| Crystal | System | Theory | Remark | Result |
|---|---|---|---|---|
| amorphous InGaZnO4 with a low mass density of 4.75 g cm⁻³ | O atom (bonded to 1 In and 2 Ga; 3.25 Å from the defect) at interstitial H (charge +1; as a hydroxyl; nearest metals Ga at 2.5 Å, Ga at 2.7 Å, In at 2.8 Å, Ga at 3.3 Å and Ga at 3.9 Å) | DFT-r2SCAN | not checked against measurements; a learned potential made the glass; includes a lasting rearrangement of the glass; without the cell's charged background, about 0.2 eV higher per unit of positive charge; with the core hole its sign may differ | initial-state oxygen 1s core-electron binding energy minus its mean value in the film without defects 0.22 eV; change in the atom's initial-state O 1s binding energy on introducing the defect -0.20 eV |
| amorphous HfO2 with 6.7 OH per nm² | reaction Hf(NEtMe)4 → HfC12H32N4(H)* (in which the surface's O-H bond parts, with what it took from the surface in brackets; Hf(NEtMe)4 = tetrakis(ethylmethylamido)hafnium) at a full inhibitor layer of aniline (bound by aniline + OH* → C6H6N* + H2O; 4.2 per nm²), less one molecule per cell,, 1.19 nm² cell, gas at 10 Pa | transition-state theory on HSE06-D3(BJ)//r²SCAN+rVV10 | not checked against measurements; one patch of a glass that a learned potential made; with estimated vibrations | decadic logarithm of the reverse reaction rate constant, k in s⁻¹, at 250 °C 10.4 |
| the reaction C2H6* → C2H5* + H* on Al-terminated θ-CuAl2(001) | - | RPBE//rev-vdW-DF2 | not checked against measurements | ΔE_rxn (species adsorbed separately) 0.42 eV |
| Si30B8O72 glass (a borosilicate with cation ratio B:Si = 4:15) | reaction Si-O + H2O → Si-OH + H-O of one molecule with one Si-O bond, attack at the Si of one SiO4 unit, 1.63 Å bond taken as typical, leaving O shared by 2 Si with a bridging angle of 124° | rev-vdW-DF2 on r²SCAN+rVV10 geometries | the same calculation in r2SCAN+rVV10 missed its lab check on reaction energies; the glass is a bond-switching model | ΔrE relative to the infinitely separated molecule and glass, negative if exoergic 0.32 eV |